Calculated properties

Calculations on NiCs2O2 (I4/mmm, No. 139) (species: O2) with DFT-r2SCAN yield an energy cost of O2 loss of 6.17 eV per molecule and a relative mass loss Δm/m0 for the first O2 release step of 3.0 %.

With DFT-r2SCAN, we obtain for AgSO4 (P-1, No. 2) an energy cost of O2 loss of 0.41 eV per molecule and a relative mass loss Δm/m0 for the first O2 release step of 3.9 %.

Calculations on BiSrNa3O5 (P-1, No. 2) with DFT-r2SCAN (remark: the crystal is unstable) yield an energy cost of O2 loss of 2.48 eV per molecule.

Calculations on CrNa2O4 (Cmcm, No. 63) with DFT-r2SCAN yield an energy cost of O2 loss of 3.89 eV per molecule and a relative mass loss Δm/m0 for the first O2 release step of 9.9 %.

With r²SCAN+U, we obtain for FeLaNa2O6 (P2_1/m, No. 11) (remark: the crystal is unstable) an energy cost of O2 loss of -3.14 eV per molecule.

Calculations on β-Cu2P2O7 with vdW-DF3-opt2 yield an energy cost of O2 loss of 3.99 eV per molecule.

Calculations on FeNa2O4 (Cmcm, No. 63) with r²SCAN+U (remark: the crystal is unstable) yield an energy cost of O2 loss of -1.28 eV per molecule.

With DFT-r2SCAN, we obtain for SrLaNiO4 (Cmcm) an energy cost of O2 loss of 3.37 eV per molecule and a relative mass loss Δm/m0 for the first O2 release step of 1.6 %.

With DFT-r2SCAN, we obtain for Cu6GdO8Cl (Fm-3m, No. 225) an energy cost of O2 loss of 1.34 eV per molecule and a relative mass loss Δm/m0 for the first O2 release step of 2.3 %.

With a search for the first decomposition (r²SCAN), in part estimated by learned potentials, we obtain for Tl2LiKO4 (I-42m, No. 121) (remark: the crystal is unstable) an energy cost of O2 loss of -1.63 eV per molecule.

Calculations on NaLiNi2O4 (C2/m) with r²SCAN+U (remark: the crystal is unstable) yield an energy cost of O2 loss of 1.88 eV per molecule.

With DFT-r2SCAN, we obtain for Ba2LuNbO6 (Fm-3m) an energy cost of O2 loss of 10.60 eV per molecule and a relative mass loss Δm/m0 for the first O2 release step of 6.3 %.